compound  symmetry  method  result
ScNi$_{4}$Si$_{2}$  P4$_{2}$/mnm, No. 136  DFT (r2SCAN)  interband ε2 (3 eV) 11; interband ε2 (5 eV) 7.4
PtInTeO$_{6}$  P4$_{2}$nm, No. 102  DFT (r2SCAN)  interband ε2 (3 eV) 3.9; interband ε2 (5 eV) 4.2
Rh$_{2}$CuZn  C2/m, No. 12  DFT (r2SCAN)  interband ε2 (0.5 eV) 72; interband ε2 (0.75 eV) 51; interband ε2 (1 eV) 55; interband ε2 (1.25 eV) 43; interband ε2 (1.5 eV) 29; interband ε2 (2 eV) 20
Ba$_{2}$Rh$_{6}$SnAs  R$\bar{3}$, No. 148  DFT (r2SCAN)  interband ε2 (0.5 eV) 36; interband ε2 (0.75 eV) 38; interband ε2 (1 eV) 30; interband ε2 (1.25 eV) 31; interband ε2 (1.5 eV) 28; interband ε2 (2 eV) 21
Ti$_{3}$Ga$_{7}$  C2/m, No. 12  DFT (r2SCAN)  interband ε2 (0.5 eV) 40; interband ε2 (0.75 eV) 45; interband ε2 (1 eV) 36; interband ε2 (1.25 eV) 30; interband ε2 (1.5 eV) 28; interband ε2 (2 eV) 25
Ca$_{2}$Ir$_{3}$AgGe$_{4}$  P$\bar{4}$m2, No. 115  DFT (r2SCAN)  interband ε2 (0.5 eV) 79; interband ε2 (0.75 eV) 58; interband ε2 (1 eV) 43; interband ε2 (1.25 eV) 38; interband ε2 (1.5 eV) 25; interband ε2 (2 eV) 9.2
SrAg3Au9  C2/m  DFT (r2SCAN)  interband ε2 (0.5 eV) 94; interband ε2 (0.75 eV) 76; interband ε2 (1 eV) 44; interband ε2 (1.25 eV) 25; interband ε2 (1.5 eV) 17; interband ε2 (2 eV) 8.6
Mg5IrPt4  P4/mmm  DFT (r2SCAN)  interband ε2 (3 eV) 8.2; interband ε2 (5 eV) 5.1